Computed values

| Compound | System | Theory | Remark | Result |
|---|---|---|---|---|
| vacancy-compensated Er-doped Pca2₁ Hf0.5Zr0.5O2, Er on 6.25% of cation sites and vacancies on 1.56% of O sites | ε = +2% (biaxial), (001) film, Hf15Zr15Er2O63 SQS supercell, uniform P reversal along the tetragonal-mediated path | r²SCAN+rVV10 | not checked against measurements; the path passes a structure below both polar states; the tetragonal structure is no minimum here, so the path may pass by others | transition-state energy for polarization switching, relative to the initial polar state 44.5 meV per formula unit |
| a shorted capacitor of polar (Pca21) HfO2 (001) between Ir(110) electrodes | 8 cation planes thick, fcc Ir strained to fit the film, abrupt single-domain model, polarization counted from cubic fluorite, polarized from bottom to top, with one O moved from the film's outermost layer into the electrode at the bottom interface, one per 79 Å², neutral cell | r²SCAN+rVV10 | not checked against measurements | d(vacancy–nearest O) after relaxation 2.53 Å; d(vacancy–nearest Ir) after relaxation 1.68 Å; d(vacancy–nearest Hf) after relaxation 2.21 Å; distance of the migrated O to its nearest Ir in the relaxed structure 2.00 Å |